Calculated properties

According to r²SCAN, Ti on C's site in 4H-SiC (P63mc) (4H polytype, hexagonal (h) C site, charge +2, Ti relaxed off the site, like an interstitial beside a vacancy) has a Ti self-force constant along the softest principal axis of 20.1 eV/Å², an on-site force constant of Ti along the intermediate principal axis of 28.0 eV/Å² and a largest eigenvalue of the on-site force-constant matrix of Ti of 32.0 eV/Å².